Q: What does DFT (r2SCAN) give for C on O's site next to Mg on Si's site in α-quartz SiO2 [P3221] (in its lowest form at each charge) (remark: depends on the cell's size; not checked against measurements)?
A: The relaxation volume for q = -1, E_F at the VBM is 6.4 Å^3 and the relaxation volume (charge state -1, electron reservoir at the CBM) is -8.5 Å^3.